C on O's site next to Mg on Hf's site in HfO2 (space group Pca21) (charge +2, at a 3-fold site of O, C1 symmetry, local vibrational mode: the highest of 3, mainly a stretch of O-C) was studied in DFT-r2SCAN (remark: its lab check passed, but had no case like this), where its harmonic vibrational frequency shift on substituting ¹³C for the defect's ¹²C equals -31.3 cm^-1 and its change in harmonic vibrational frequency on ¹⁸O labelling of one ¹⁶O lying 1.30 Å from the C of the defect equals -23.5 cm^-1.

Within DFT-r2SCAN, Si on Y's site next to interstitial H in cubic Y2O3 (space group Ia-3) (charge +2, C1 symmetry, local vibrational mode: the 2nd highest of 7, a bend or wag of H across its bond to O) is found to have a change in harmonic vibrational frequency on ¹⁸O labelling of one ¹⁶O lying 0.99 Å from the H of the defect of -2.7 cm^-1.

A pair made of a C-on-Si antisite defect and P replacing Si (C_Si–P_Si) in 4H-carborundum (4H polytype, charge -1, C1 symmetry, local vibrational mode: the only one found about its light atoms, mainly a stretch of C-P) was studied in DFT-r2SCAN (remark: further local modes may be missing; may lie within the host's longitudinal optical band), where its harmonic wavenumber shift on replacing ¹²C with ¹³C at a neighboring site 1.71 Å from the defect P atom equals -28.6 cm^-1.

A pair made of Li replacing Ga and Si replacing Ga (Li_Ga–Si_Ga) in beta-gallium sesquioxide (space group #12) (charge -1, at a 4-fold site of Ga and a 6-fold site of Ga, C1 symmetry, local vibrational mode: the 2nd highest of 4, mainly a stretch of O-Si) was studied in DFT-r2SCAN (remark: its lab check passed, but had no case like this), where its change in harmonic wavenumber when the defect's silicon-28 atom is replaced by silicon-30 equals -9.7 cm^-1 and its change in harmonic vibrational frequency on ¹⁸O labelling of one ¹⁶O lying 1.66 Å from the Si of the defect equals -15.6 cm^-1.

Within DFT-r2SCAN, a pair made of C replacing Al and an Al-site vacancy (C_Al–V_Al) in alpha-aluminum(III) oxide (charge +3, C3 symmetry, local vibrational mode: the highest of 2, 2-fold degenerate) (remark: its lab check passed, but had no case like this; the ground state's spin is unsure) is found to have a harmonic vibrational frequency shift on substituting ¹³C for the defect's ¹²C of -42.3 cm^-1.

Within DFT-r2SCAN, a pair made of C replacing P and a P-on-In antisite defect (C_P–P_In) in ZB indium monophosphide (charge +1, C3v symmetry, local vibrational mode: the 8th highest of 8 found about its light atoms, 2-fold degenerate, in a phonon gap) (remark: its lab check passed, but had no case like this; further local modes may be missing) is found to have a harmonic vibrational frequency shift on substituting ¹³C for the defect's ¹²C of -0.2 cm^-1.

A pair made of Cu replacing Zn and Si replacing Zn (Cu_Zn–Si_Zn) in wurtzite zinc monoxide (charge +2, C1 symmetry, local vibrational mode: the 2nd highest of 4) was studied in DFT-r2SCAN (remark: its lab check passed, but had no case like this), where its change in harmonic wavenumber when the defect's silicon-28 atom is replaced by silicon-30 equals -12.1 cm^-1.

Within DFT-r2SCAN, C on As's site next to a vacancy of B in cubic BAs (space group F-43m) (charge 0, C3v symmetry, local vibrational mode: the 4th highest of 5, in a phonon gap) (remark: its lab check passed, but had no case like this; a nearby empty level may soften the modes too much; another spin is lower in r2SCAN) is found to have a harmonic vibrational frequency shift on substituting ¹³C for the defect's ¹²C of -8.9 cm^-1.

Na replacing Ga (Na_Ga) in wurtzite gallium mononitride (charge 0, Cs but nearly C3v symmetry, local vibrational mode: the highest of 4, mainly a stretch of N-Na, in a phonon gap) was studied in DFT-r2SCAN (remark: its lab check passed, but had no case like this; a nearby empty level may soften the modes too much), where its harmonic ¹⁴N → ¹⁵N isotope shift for an N atom 2.19 Å from the defect Na atom equals -9.8 cm^-1.

Within DFT-r2SCAN, a pair made of B replacing Ga and an interstitial H atom (B_Ga–H_i) in zinc-blende gallium monoarsenide (charge -1, C3v symmetry, local vibrational mode: the 4th highest of 4) is found to have a change in harmonic wavenumber upon deuteration at the defect's H site of -12.8 cm^-1, a harmonic H/D frequency ratio with the defect's H replaced by D of 1.035 and a ¹¹B→¹⁰B isotope shift of the harmonic frequency for the defect's B atom of 15.7 cm^-1.

Within DFT-r2SCAN, a pair made of N replacing P and an interstitial H atom (N_P–H_i) in zinc-blende gallium monophosphide (charge 0, C3v symmetry, local vibrational mode: the highest of 4, mainly a stretch of N-H) is found to have a change in harmonic wavenumber upon deuteration at the defect's H site of -765.2 cm^-1, a harmonic H/D frequency ratio with the defect's H replaced by D of 1.369 and a harmonic ¹⁴N → ¹⁵N isotope shift for the defect N atom of -6.2 cm^-1.

A pair made of C replacing As and an interstitial H atom (C_As–H_i) in zinc-blende aluminium arsenide (space group #216) (charge 0, C3v symmetry, local vibrational mode: the 9th highest of 9, 2-fold degenerate, in a phonon gap) was studied in DFT-r2SCAN (remark: its lab check passed, but had no case like this), where its change in harmonic wavenumber upon deuteration at the defect's H site equals -3.6 cm^-1, its harmonic H/D frequency ratio with the defect's H replaced by D equals 1.015 and its harmonic vibrational frequency shift on substituting ¹³C for the defect's ¹²C equals -1.1 cm^-1.